DFT results

Q: What does r2SCAN give for SnAl₂MgN₄ in I4̄2m, No. 121?
A: The magnetic moment is 0.0 Bohr magnetons per atom.

Task: estimate the r²SCAN+rVV10 result for NbTi₄Bi₇O₂₁ in C2, No. 5.
Answer: magnetic moment 0.0 Bohr magnetons per atom

Task: estimate the r²SCAN+U result for VSiO3 in C2/c.
Answer: magnetic moment 0.0 Bohr magnetons per atom

Task: estimate the r²SCAN+U result for In₂Zn₃Te₆ in C2, No. 5.
Answer: magnetic moment 0.0 Bohr magnetons per atom

Q: What does r²SCAN+rVV10 give for K₂C₂O₄ in Pbam, No. 55?
A: The magnetic moment is 0.0 Bohr magnetons per atom.

Q: What does r²SCAN+U give for Mg14FeVO16 in Pmmm?
A: The magnetic moment is 0.0 Bohr magnetons per atom.

Q: What does r2SCAN give for MgNi2Sn2 in Pmmn?
A: The magnetic moment is 0.0 Bohr magnetons per atom.

Q: What does r²SCANh give for MgGa2O4 in P21/c?
A: The magnetic moment is 0.0 Bohr magnetons per atom.

Task: estimate the r2SCAN result for Mn3Cu13 in Im-3m.
Answer: magnetic moment 0.0 Bohr magnetons per atom

Task: estimate the r2SCAN result for NaRb₁₂ in Im3̄, No. 204.
Answer: magnetic moment 0.0 Bohr magnetons per atom

Q: What does r2SCAN give for Au₄Pd₂Sr in I4/mmm, No. 139?
A: The magnetic moment is 0.0 Bohr magnetons per atom.

Q: What does r2SCAN give for GaCrTeO6 in P42nm?
A: The magnetic moment is 0.0 Bohr magnetons per atom.

Q: What does r2SCAN give for Cu₂Pt₅Ge in Pbam, No. 55?
A: The magnetic moment is 0.0 Bohr magnetons per atom.

Q: What does r2SCAN give for Nb2V2C3 in C2/m?
A: The magnetic moment is 0.0 Bohr magnetons per atom.

Task: estimate the r²SCAN+rVV10 result for Sc2NiSi in Amm2.
Answer: magnetic moment 0.0 Bohr magnetons per atom

Q: What does r2SCAN give for AlHf₄P in I422, No. 97?
A: The magnetic moment is 0.0 Bohr magnetons per atom.